DFT results

PbGeSi₆ (Cm, no. 8) by GGA-PBEsol => lowest optical phonon frequency at Γ (imaginary shown as negative) 41.11 cm-1
BaCaIrAgN (Imma), +1% biaxial strain in the (001) plane by r²SCAN => lowest optical phonon frequency at Γ (imaginary shown as negative) 17.55 cm-1
ordered In₀.₄Al₀.₆As (I4̄m2, no. 119), at 3 GPa by PET-MAD-S 1.6 (machine-learned potential) => lowest optical phonon frequency at Γ (imaginary shown as negative) 47.60 cm-1
Cr₃Bi₂ (R3̄m, no. 166) by GGA-PBEsol => lowest optical phonon frequency at Γ (imaginary shown as negative) 71.94 cm-1
CsLuO2 (R-3m) by SG4 => lowest optical phonon frequency at Γ (imaginary shown as negative) 49.97 cm-1
LuInGa₂N₄ (P3m1, no. 156) by r²SCAN => lowest optical phonon frequency at Γ (imaginary shown as negative) 52.80 cm-1, Tr(κL)/3 at room temperature 38.53 W/(m K), κph(300 K) perpendicular to the c axis 48.22 W/(m K), c-axis lattice thermal conductivity at room temperature 19.13 W/(m K), direction-averaged lattice contribution to the thermal conductivity at room temperature with every element isotopically pure 39.46 W/(m K)
NiSnO₃ (R3̄, no. 148) by rigid-ion Morse (force field) => lowest optical phonon frequency at Γ (imaginary shown as negative) 147.1 cm-1
YLu₂F₃Br₆ (C2/m, no. 12) by HSE06+D3(BJ) => lowest optical phonon frequency at Γ (imaginary shown as negative) 40.77 cm-1
ordered Cd₀.₇₅Hg₀.₂₅Te (R3m, no. 160), +1.5% uniaxial strain along [1-100] by GGA-PBEsol (remark: doubtful: differences from other cells or methods may come from unequal k-meshes, smearings or other settings) => lowest optical phonon frequency at Γ (imaginary shown as negative) 19.92 cm-1
Lu₃Zr (Pm3̄m, no. 221), on the lattice of Sc3Zr by SOGGA => lowest optical phonon frequency at Γ (imaginary shown as negative) 116.5 cm-1
ordered Pd₂Ge₀.₅Si₀.₅ (P4/mmm, no. 123) by HSE => lowest optical phonon frequency at Γ (imaginary shown as negative) 93.97 cm-1
MgHg3SeTe2S (Pm) by PET-OMat-S (machine-learned potential) => lowest optical phonon frequency at Γ (imaginary shown as negative) 15.51 cm-1